DFT results

vdW-DF2 run on PbSnSeTe (No. 25) finished: formation enthalpy = -0.47 eV/atom
DFT-HSE06 run on WTi5 (No. 155) finished: formation enthalpy = 0.13 eV/atom
DFT-HSE06 run on InGa3AlN5 (No. 160) finished: formation enthalpy = -0.54 eV/atom
DFT (LDA) run on MgTl2O2 (No. 166) finished: formation enthalpy = -1.55 eV/atom
DFT (LDA) run on SrZn2O3 (No. 71) finished: formation enthalpy = -2.17 eV/atom
MS-B86bl run on Cu2Ga2SeS3 (C2) finished: formation enthalpy = -0.46 eV/atom
DFT (LDA) run on MgCd2PbSSe3 (No. 6) finished: formation enthalpy = -0.66 eV/atom
DFT-HSE06 run on NaInSnF6 (No. 149) finished: formation enthalpy = -2.52 eV/atom
DFT-PBEsol run on Ba2MgCd3Sb4 (No. 21) finished: formation enthalpy = -0.58 eV/atom
DFT (LDA) run on Sc3In3AlN7 (No. 160) (remark: doubtful: it includes the strain energy of another functional's geometry) finished: formation enthalpy = -1.17 eV/atom
OFR2 run on Ca10MgCd (I4/mmm) finished: formation enthalpy = -0.06 eV/atom
DFT-PBEsol run on AgGaTe2 (R-3m) finished: formation enthalpy = -0.13 eV/atom [experiment: AgGaTe2 (I-42d): formation enthalpy = -140.2 kJ/mol]
PET-OMat-S (machine-learned potential) run on KRb3BeP2 (No. 160) finished: formation enthalpy = -0.35 eV/atom
BLYP run on Co2FeSn (No. 123) finished: formation enthalpy = 0.18 eV/atom
DFT (LDA) run on YZn2AlSi (No. 44) finished: formation enthalpy = -0.50 eV/atom
DFT-HSE06 run on infinite-layer CaFeO2 (No. 123) finished: formation enthalpy = -2.22 eV/atom
DFT (LDA) run on K2PdH6 (Fm-3m) finished: formation enthalpy = -0.39 eV/atom
DFT (LDA) run on Hg4S2SeTe (No. 38) finished: formation enthalpy = -0.22 eV/atom
RPA@r2SCAN run on TaO2H (No. 160) finished: formation enthalpy = -1.74 eV/atom
DFT-PBEsol run on niobium diphosphide (NbP2) (No. 12) finished: formation enthalpy = -0.80 eV/atom
DFT (LDA) run on Sn2Ge2RuP4 (No. 1) (remark: doubtful: it includes the strain energy of another functional's geometry) finished: formation enthalpy = -0.19 eV/atom
DFT-r2SCAN run on Cd3HgS4 (No. 215) finished: formation enthalpy = -0.64 eV/atom
TM run on ZrNbB4 (Pmma), 2 + 2 superlattice finished: formation enthalpy = -0.96 eV/atom
DFT-HSE06 run on Au3Al2 (No. 139) (remark: doubtful: it includes the strain energy of another functional's geometry) finished: formation enthalpy = -0.32 eV/atom
DFT-PBEsol run on Ag2CdO4 (No. 88) finished: formation enthalpy = -0.41 eV/atom
rev-vdW-DF2 run on InBNAs (Amm2) finished: formation enthalpy = -0.08 eV/atom
DFT-PBEsol run on Fr6S2IBr (No. 187) finished: formation enthalpy = -1.17 eV/atom
DFT-PBEsol run on TaCu2Al (No. 123) finished: formation enthalpy = -0.11 eV/atom
DFT-PBEsol run on ReAlPb (No. 107) finished: formation enthalpy = 0.37 eV/atom
GAM run on Ag2CuPSe4 (No. 82) finished: formation enthalpy = -0.09 eV/atom
DFT (LDA) run on TiRhAs (No. 189) (remark: doubtful: it includes the strain energy of another functional's geometry) finished: formation enthalpy = -0.86 eV/atom
DFT-r2SCAN run on Sr2IrGe (No. 160) finished: formation enthalpy = -0.55 eV/atom